| crystal | space group | case | functional | remark | highest optical phonon frequency at Γ [1/cm] |
|---|---|---|---|---|---|
| Zn4S2SeTe | Pm, monoclinic | +1.6% axial strain along [100] at fixed cross-section | r2SCAN | without LO-TO splitting | 301 |
| Ca2Pb3Bi2O2 | P-4m2 | - | HSE06 | without LO-TO splitting | 323 |
| MgZn2S2Se | I-4m2, tetragonal | - | PBEsol | without LO-TO splitting | 363 |
| LuGaTe3 | Cmc2_1, orthorhombic | - | r2SCAN+D3(BJ) | without LO-TO splitting | 224 |